First-principles data

## CaF2 [Fm-3m], B on F's site
r2SCAN with HSE06 band edges results
remark: a charge may not be stable; an unsure finite-size correction; the host's gap may be too narrow
transition level above valence band (-2/-4): 9.30 eV
transition level below conduction band (-2/-4): 0.14 eV

## dissociative electron attachment to gas-phase AuCl(CO) yielding Cl⁻ and Au(CO)
ωB97M-V//ωB97X-D3(BJ) results
remark: not checked against measurements
thermochemical threshold energy at 0 K: 1.08 eV

## InGaZnO4 in the amorphous phase, Ga atom (bonded to 4 O; 3.27 Å from the defect) at interstitial H (charge +1; as a hydroxyl; nearest metals Ga at 2.5 Å, In at 2.6 Å, In at 2.8 Å, Zn at 2.8 Å and Ga at 2.8 Å)
LAK on r2SCAN geometries results
remark: such values missed their lab check; a learned potential made the glass
quadrupole coupling C_Q of ⁷¹Ga: -12.9 MHz

## non-crystalline Ta2O5 with 4.7 surface OH groups per square nanometer, reaction O-H* + Hf(NMe2)4 → O-Hf(NMe2)3* + HNMe2 (Hf(NMe2)4 = tetrakis(dimethylamido)hafnium) at a full inhibitor layer of trimethoxy(propyl)silane (bound by Si(nPr)(OMe)3 + H* → SiC5H13O2* + CH4O; 1.6 per nm²), 1.27 nm² of surface per supercell
r2SCAN+rVV10 results
remark: one patch of a glass that a learned potential made; other bonds change too; the slab has a lower form
Bader charge of the reacting O atom at the transition state: -1.29 e
Bader charge of the reacting H atom at the transition state: 0.56 e
Bader charge of the reacting Hf atom at the transition state: 2.53 e
Bader charge of the reacting N atom at the transition state: -1.24 e

## Heusler Pd2ScAl [No. 225], grain-boundary-free, perfectly rough surfaces (p = 0), orientationally averaged
RPBE + a Boltzmann size-effect model results
remark: not checked against measurements; its bulk resistivity comes from a calculation that missed its lab check; the lattice has imaginary phonons at 295 K in one or more functionals
square-wire resistivity at 295 K (5 nm wide): 42.6 μΩ cm
square-wire resistivity at 295 K (10 nm wide): 31.6 μΩ cm
square-wire resistivity at 295 K (20 nm wide): 26.3 μΩ cm
square-wire resistivity at 295 K (50 nm wide): 23.3 μΩ cm

## gaseous Ti(SH)4, name: tetrakis(sulfanyl)titanium
CCSD(T)//ωB97X-D3(BJ) results
remark: not checked against measurements
vertical ionization energy: 9.79 eV
adiabatic ionization energy: 9.13 eV
vertical electron affinity: 1.78 eV

## bilayer SnSe2 with parallel AbC AbC stacking, anion positions in capital letters, lowest atomic plane first
optB86b-vdW results
remark: not checked against measurements
valence band maximum relative to the vacuum above: -6.056 eV
conduction band minimum relative to the vacuum above: -5.496 eV

## a free-standing (001) film of 6 cation layers cut from monoclinic (P21/c) ZrO2, with 1 × (O replaced by 2 F) on each face per 27 Å² cell
r2SCAN on r2SCAN+rVV10 geometries results
remark: not checked against measurements
surface energy (mean of both faces, relative to the crystal and free HF and H2O at 0 K): -0.10 J/m²
energy relative to the bulk monoclinic (P21/c) phase and free HF and H2O at 0 K: -28.8 meV per cation
energy change from the bare film (per O replaced by 2 F, taking up HF and giving off H2O, negative if favorable): -2.820 eV
magnitude of the difference between its faces' vacuum levels: 0.00 eV

## one H2 molecule on free-standing monolayer 1H-WSe2 with one Se vacancy in the upper face, dissociated and chemisorbed
r2SCAN+rVV10 results
remark: one such state, which may not be the lowest
height of its centre of mass above the sheet's mid-plane: 1.08 Å
lateral distance of its centre of mass from the defect's centre: 0.19 Å
Bader charge of the molecule's atoms together: -0.69 e
shortest distance from the molecule's H to the sheet's W: 1.76 Å
H-H distance between the molecule's formerly bonded atoms: 1.739 Å
largest displacement of an atom of the sheet: 0.21 Å

## amorphous Al2O3 with 7.2 OH per nm², reaction C6H6O3P* + H* → PhPO3H2 at a full inhibitor layer of phenylphosphonic acid (bound by PhPO3H2 + OH* → PC6H6O3* + H2O; 3.6 per nm²), 1.11 nm² cell
ωB97M-V//r2SCAN+rVV10 results
remark: r2SCAN+rVV10 missed its lab check on layers' densities and losses; one patch of a glass that a learned potential made; the saddle may be that of another motion; the slab has a lower form
activation barrier: 1.67 eV

## gas-phase reaction AsH2(vinyl) → AsH + C2H4
transition-state theory on PBE0-D3(BJ) results
remark: not checked against measurements; the products need a change of spin
log10 of the high-pressure rate constant in s⁻¹ (200 °C): -4.6
log10 of the high-pressure rate constant in s⁻¹ (300 °C): -1.5
log10 of the high-pressure rate constant in s⁻¹ (400 °C): 0.8

## non-crystalline SiO2 with 4.1 surface OH groups per square nanometer, reaction O-H* + HfCp2Me2 → O-Hf(C5H5)2Me* + CH4 (HfCp2Me2 = bis(cyclopentadienyl)dimethylhafnium), 1.45 nm² slab cell, gas phase at 10 Pa
transition-state theory on optB88-vdW//r2SCAN+rVV10 results
remark: r2SCAN+rVV10 missed its lab check on sticking probabilities; a lower path may exist; one patch of a glass that a learned potential made; the slab has a lower form
log10 of the net rate per site in s⁻¹, ignoring competing reactions (150 °C): 4.1
log10 of the net rate per site in s⁻¹, ignoring competing reactions (250 °C): 4.1
log10 of the net rate per site in s⁻¹, ignoring competing reactions (350 °C): 4.1
log10 of the net rate per site in s⁻¹, ignoring competing reactions (450 °C): 4.0

## the gas-phase reaction SnMe3(NEtMe) → SnHMe3 + MeN=CHMe
ωB97M(2)//PBE0-D3(BJ) results
remark: not checked against measurements
reaction enthalpy at 298 K: 73.6 kJ/mol

## gas-phase dissociation Ir(NMe2)⁻ → Ir + NMe2⁻
ωB97M-V//ωB97X-D3(BJ) results
remark: not checked against measurements
dissociation energy at 0 K: 3.09 eV

## elementary step H2O* → OH* + H* at the Co/Si-terminated (100) surface of CoSi
r2SCAN+rVV10//rev-vdW-DF2 results
remark: not checked against measurements; the energy of spin polarization is rev-vdW-DF2's; the slab's lower magnetic state isn't used
reaction energy (each species adsorbed separately): -0.42 eV

## bare Ru(0001) slab, reaction Hf(OtBu)4 → C16H35HfO4* + H* (by C-H scission; Hf(OtBu)4 = tetrakis(tert-butoxo)hafnium) at a full inhibitor layer of acetylacetone (enol) (bound by Hacac → C5H7O2* + ½ H2; 2.5 per nm²), 1.57 nm² slab cell, gas phase at 10 Pa
transition-state theory on optB88-vdW//r2SCAN+rVV10 results
remark: not checked against measurements; the inhibitors move aside, over an unknown barrier; with estimated vibrations
log10 of the rate constant of the reaction from the adsorbed state in s⁻¹ (250 °C): -6.9

## the reaction CH3CH(C)OH* → CH3CHC* + OH* on Co(0001)
optB88-vdW//rev-vdW-DF2 results
remark: not checked against measurements
reaction energy (each species adsorbed separately): -0.74 eV

## polar Pca2₁ phase of HfO2 with 12.5 cat.% Sc and compensating vacancies on 3.12% of O sites, film orientation (111), biaxial strain 0%, alloy model: one Hf28Sc4O62 SQS, domain state: single, tensor axes: 1 = long axis, 3 = P direction from the fluorite reference
DFT-PBEsol results
remark: not checked against measurements
elastic constant C44: 75 GPa
elastic constant C55: 73 GPa
elastic constant C66: 107 GPa

## single gas-phase pair of neutral Br and Tl atoms, positive sign corresponds to δ+ on Tl, lowest electronic state obtained
scalar-relativistic r2SCAN results
dipole moment (0.8 Å apart): -3.20 D
dipole moment (0.9 Å apart): -2.32 D
dipole moment (1 Å apart): -2.12 D
dipole moment (1.1 Å apart): -2.09 D
dipole moment (1.2 Å apart): -2.12 D
dipole moment (1.3 Å apart): -2.16 D

## amorphous In-Zn oxide (In:Zn = 1:3), O atom (bonded to 1 In and 3 Zn; 3.59 Å from the defect) at an O vacancy (charge 0; the missing O was bonded to 1 In and 3 Zn; nearest metals In at 1.7 Å, Zn at 1.8 Å, Zn at 1.9 Å, Zn at 2.3 Å and Zn at 3.4 Å)
DFT (r2SCAN) results
remark: not checked against measurements; a learned potential made the glass; with the core hole its sign may differ
initial-state O 1s binding-energy shift (relative to its element's mean in the defect-free film): -0.23 eV
initial-state O 1s binding-energy shift (relative to the same atom without the defect): -0.03 eV

## the reaction CH3CH2CH2CH2* → CH3CH2CHCH2* + H* on Rh(211)
r2SCAN+rVV10//rev-vdW-DF2 results
remark: not checked against measurements; the slab's lower magnetic state isn't used
reaction energy (each species adsorbed separately): -0.63 eV

## single gas-phase pair of neutral Te and Pt atoms, lowest electronic state found, head-on collision, vs. center-of-mass energy
scalar-relativistic PBE0 results
remark: not checked against measurements
distance of closest approach (at 300 eV): 1.018 Å
distance of closest approach (at 1000 eV): 0.765 Å
distance of closest approach (at 3000 eV): 0.563 Å

## reaction Mo((CH3)3CN)2Cl2* → Mo(CH3C(CH2)(CH3)N)((CH3)3CN)Cl2* + H* on Mo(110)
rev-vdW-DF2 results
remark: this method puts whole depositions too far uphill
reaction energy (each species adsorbed separately): -0.76 eV

## HfO2 in the orthorhombic Pbcn structure with 18.8% Fe on the cation sublattice and 4.69% charge-compensating vacancies on the O sublattice, zero pressure, one Hf26Fe6O61 SQS
r2SCAN+rVV10 results
mean Bader charge of Fe: 1.84 e
mean Bader charge of Hf: 2.73 e
mean Bader charge of O: -1.34 e

## gas-phase reaction Al(C2H5)2I → Al(C2H5) + CH3CH2I
optB88-vdW//PBE0-D3(BJ) results
remark: not checked against measurements
reaction enthalpy at 298 K: 280.9 kJ/mol

## CH3OH(a) → CH2OH(a) + H(a) on the Si-terminated (111) face of NiSi2
harmonic transition-state theory on r2SCAN+rVV10//rev-vdW-DF2 results
remark: the same calculation in rev-vdW-DF2 missed its lab check on barriers
log10 of the forward rate constant in s⁻¹ (200 °C): -4.5
log10 of the forward rate constant in s⁻¹ (300 °C): -1.5
log10 of the forward rate constant in s⁻¹ (400 °C): 0.6
log10 of the backward rate constant in s⁻¹ (300 °C, per site at unit coverages): -4.4
log10 of the reaction probability per collision from the gas (300 °C): -12.8

## amorphous In-Ga-Zn-O (In:Ga:Zn = 2:1:1), Ga atom (with a share of the trapped electrons; neighbours O at 1.84, 1.87 and 1.93 Å; nearest metal In at 2.81 Å; 1.62 Å from the defect) at an O vacancy (charge 0; the missing O was bonded to 2 In and 1 Ga; nearest metals Ga at 1.6 Å, In at 1.9 Å, In at 2.6 Å, Zn at 2.7 Å and Zn at 2.9 Å)
DFT (r2SCAN) results
remark: not checked against measurements; a learned potential made the glass; with the core hole its sign may differ
initial-state Ga 1s binding-energy shift (relative to its element's mean in the defect-free film): 0.10 eV
initial-state Ga 1s binding-energy shift (relative to the same atom without the defect): 0.12 eV

## DB_Si (Ge2Si back-bond configuration) near the Si0.75Ge0.25(001)/SiO2/HfO2 interface (Si0.75Ge0.25 at the in-plane lattice constant of Si), 0.6 Å into the Si0.75Ge0.25 from interface 4, the lower (001) face of Si0.75Ge0.25 against SiO2, total charge +1, reaction: Si-H + H in a bond of the channel → bare Si + H2
hybrid DFT (HSE06) results
remark: one path at one site in one model; an end point may not be fully relaxed; the path dips below its end; this method missed its lab check
reverse barrier: 0.20 eV
reaction energy (final less initial state): 0.57 eV

## clean Ge0.875Sn0.125(001)-2×1, strained to the lattice of Ge (−1.9%), reaction SiH2Cl2(g) → SiHCl2* + H* (dissociative adsorption) at the two atoms of one dimer (bare Ge and bare Ge), 2.56 nm² cell
r2SCAN+rVV10 results
remark: one random arrangement of the alloy
zero-point correction to the activation barrier (from the adsorbed state): -0.04 eV
zero-point correction to the transition-state energy (relative to the separated reactants): -0.04 eV
zero-point correction to the adsorption energy before reaction: 0.00 eV
zero-point correction to the reaction energy (from the separated reactants to the product): 0.00 eV

## perovskite CaTiO3 with 7 Hf for Ti in 8 formula units, one quasi-random cell, stress-free, space group P-1, pseudocubic axes a ≤ b ≤ c
DFT (LDA) results
remark: the same calculation in PBEsol on the r2SCAN+rVV10 structure missed its lab check
optical permittivity along a: 4.61
optical permittivity along b: 4.68
optical permittivity along c: 4.70

## interstitial Mo in amorphous TaN, inserted into the largest voids, then relaxed, average over sites
DFT (r2SCAN) results
remark: not checked against measurements; a learned potential made the glass; the glass settled further at some sites
solution energy (against bulk Mo): 0.95 eV

## B migration toward the Al/Ni-terminated (110) face of NiAl from just beneath it, boron at 1.4 atoms/nm², resurfacing from the most favorable site at most 2.15 Å deep to the most favorable surface site
RPBE + harmonic transition-state theory on rescaled rev-vdW-DF2 geometries and vibrations results
remark: not checked against measurements
log10 of the rate constant in s⁻¹ (200 °C): 12.2
log10 of the rate constant in s⁻¹ (300 °C): 12.4
log10 of the rate constant in s⁻¹ (400 °C): 12.5